Calculated properties

B2 CoFe (space group Pm-3m) by DFT (r2SCAN) → net spin moment 2.39 μ_B/atom; vs measured: saturation moment per atom 2.4 μB (nearly complete atomic order)
Mo3Sb2 (space group R-3m), at 9 GPa by DFT (r2SCAN) → DOS near E$_{F}$ (about ±0.2 eV) 0.665 states/eV per atom
LiCaMg$_{2}$ (space group P4/mmm, tetragonal), +3.6% (001) biaxial strain by PBE+D3(BJ) → computed band gap 0.00 eV
ordered PbHf$_{0.5}$Ti$_{0.5}$O$_{3}$ (space group P4mm, tetragonal) by SevenNet-0 (machine-learned potential) → bulk modulus 100 GPa
BiSbTe$_{2}$ (space group P3m1, trigonal) by r²SCAN+rVV10 (remark: doubtful: it includes the strain energy of another functional's geometry) → formation enthalpy -0.13 eV per atom
w-BN (space group P63mc), -1.2% biaxial strain in the (0001) plane by DFT (PBE) → lowest Γ-point phonon frequency excluding acoustic modes (imaginary reported as negative) 474.4 cm⁻¹
CaF2-type nickel disilicide, +1.2% (001) biaxial strain by DFT (r2SCAN) → DOS near E$_{F}$ (about ±0.2 eV) 0.282 states/eV per atom, Fermi-surface average of v$_{F}$ 7.391 10⁵ m/s
ordered Ge$_{0.625}$Si$_{0.375}$ (space group P3m1, trigonal), at a pressure of 1 GPa by GFN1-xTB (tight binding) → average volume per atom 23.1 A^3/atom
KFeTi2O6 (space group P4/mmm) by DFT (PBE) → formation enthalpy -2.07 eV per atom
Zn5SeTe4 (space group Imm2) by Stillinger-Weber (force field) → average volume per atom 27.2 A^3/atom
ordered In$_{0.5}$Ga$_{0.5}$As (space group P3m1, trigonal), fixed InGaSb$_{2}$ cell by DFT (PBEsol) → stiffness matrix element C44 21.22 GPa, Voigt-Reuss-Hill Poisson ratio ν$_{VRH}$ 0.040, longitudinal sound velocity v$_{l}$ (polycrystalline) 3.306 km/s, polycrystalline transverse sound velocity 2.289 km/s, θ$_{D}$ from elastic constants 234.5 K
Mg$_{2}$CdPbO$_{4}$ (space group P4mm, tetragonal) by r²SCAN+rVV10 (remark: doubtful: it includes the strain energy of another functional's geometry) → formation enthalpy -1.79 eV per atom
GdCo$_{9}$Ge$_{2}$ (space group I4$_{1}$/amd, tetragonal) by PBE+U → unit-cell edge length a 9.787 Å, cell parameter along the c axis 6.403 Å
SnO2 (space group C2221) by hybrid DFT (HSE06) → computed minimum direct energy gap 3.905 eV; vs measured: SnO2 (rutile, P42/mnm): band gap 3.7 eV
ZnSiPBi (space group R3m), at 2 GPa by DFT (PBE) (remark: doubtful: the k-mesh, or the interpolation on it, may be too coarse) → electronic density of states at the Fermi level N(E$_{F}$) 0.626 states/eV per atom, Fermi-surface average of v$_{F}$ 5.280 10⁵ m/s
SnCdGe2N4 (space group Cm), on the lattice of SnZnGe2N4 by DFT (PBE) (remark: doubtful: the gap is so narrow that the bands may be inverted) → CBM effective mass 0.49 m_0